DFT results

(2×2)-O/Ru(0001) (0.25 ML, hcp hollow), surface Ru atom (bonded to O and 9 Ru, and to Zn of the adsorbate; 1.1 Å below the adsorbate-free surface's top heavy atom; one of 3 alike) beside reacted ZnMe2 (split into CH3Zn (on Ru) and CH3 (on Ru)), coverage 0.99 per nm² / RPBE ΔSCF on r²SCAN+rVV10 geometries (remark: its lab check passed, but had no case like this; other products may be lower) / Ru 3d5/2 core-level binding energy relative to E_F (calibrated against one experimental peak): 279.99 eV / Ru 3d5/2 binding energy shift relative to the substrate peak: 0.00 eV